First-principles data

Task: estimate the r2SCAN+rVV10 result for cubic AlFeMnW (#216).
Answer: ΔHf -0.11 eV per atom

Task: estimate the HSE06 hybrid DFT result for tetragonal InAgSiSe₄ (#82).
Answer: ΔHf -0.54 eV per atom

Q: What does BEEF-vdW give for Y6Zn4InGa (C2/m)?
A: The ΔHf is -0.44 eV per atom.

Task: estimate the PET-MAD-S 1.6 (machine-learned potential) result for tetragonal WNbC (#129).
Answer: ΔHf -0.43 eV per atom

Task: estimate the SCAN result for monoclinic ordered HgGeP₁.₅Sb₀.₅ (#5) (remark: doubtful: it includes the strain energy of another functional's geometry).
Answer: ΔHf 0.04 eV per atom

Task: estimate the PBEsol+SOC result for hexagonal Au₅Ca (#191).
Answer: ΔHf -0.41 eV per atom

Task: estimate the DFT-LDA result for tetragonal Rh₃Ir (#139).
Answer: ΔHf -0.02 eV per atom

Q: What does HSE06 hybrid DFT give for Mo5GeSi4 (P4/mmm) (remark: doubtful: it includes the strain energy of another functional's geometry)?
A: The ΔHf is 0.03 eV per atom.